Crystal  Space group  System  Method  Result
CdSnO2  P4/nmm  at 0.5 GPa  rVV10  lattice parameter along the a axis 4.084 Å; unit cell dimension c 8.053 Å; density ρ 6.506 g/cm3; mean distance to the closest neighbouring atom 2.252 Å; shortest O–neighbor distance in the first coordination shell 2.232 Å; maximum first-shell O–neighbour separation r_max 2.311 Å
GeSi5  Imm2  -  GGA-PBEsol  lattice parameter along the a axis 3.874 Å; unit cell dimension b 11.62 Å; unit cell dimension c 5.478 Å; density ρ 2.870 g/cm3; mean distance to the closest neighbouring atom 2.361 Å
2H-GaAgO₂  -  biaxial ε∥ = -1.2%, (0001) plane  GGA-PBE  lattice parameter along the a axis 3.002 Å; unit cell dimension c 12.58 Å; density ρ 7.091 g/cm3; mean distance to the closest neighbouring atom 2.040 Å; shortest Ag–neighbor distance in the first coordination shell 2.117 Å; maximum first-shell Ag–neighbour separation r_max 2.117 Å
AuFeZr2F11  C2/m  -  PBE+U  lattice parameter along the a axis 9.630 Å; unit cell dimension b 6.897 Å; unit cell dimension c 7.955 Å; ∠(a, c) of the conventional cell 116.5 °
Tl₃Al intermetallic  P6̄m2, hexagonal  pressurized to 1 GPa  GGA-PBE  lattice parameter along the a axis 3.396 Å; unit cell dimension c 10.89 Å; density ρ 9.767 g/cm3; mean distance to the closest neighbouring atom 3.183 Å; shortest Tl–neighbor distance in the first coordination shell 3.112 Å; maximum first-shell Tl–neighbour separation r_max 3.610 Å
NbWMoS₆ (niobium tungsten molybdenum sulfide)  -  atomically thin sheet  DFT-LDA  lattice parameter along the a axis 3.188 Å; unit cell dimension b 16.56 Å; mean distance to the closest neighbouring atom 2.384 Å; vertical height h between the lowest and highest atoms 3.102 Å
ReVSe₂S₂  -  atomically thin sheet, +1% in-plane uniaxial strain perpendicular to the shortest lattice vector  GGA-PBE  lattice parameter along the a axis 3.192 Å; unit cell dimension b 5.605 Å; mean distance to the closest neighbouring atom 2.404 Å; vertical height h between the lowest and highest atoms 3.366 Å; shortest S–neighbor distance in the first coordination shell 2.350 Å; maximum first-shell S–neighbour separation r_max 2.382 Å
WPt intermetallic  Pmma, orthorhombic  biaxial ε∥ = -2%, (100) plane  r²SCAN  lattice parameter along the a axis 4.543 Å; unit cell dimension b 2.687 Å; unit cell dimension c 4.875 Å; density ρ 21.15 g/cm3; mean distance to the closest neighbouring atom 2.687 Å; shortest Pt–neighbor distance in the first coordination shell 2.687 Å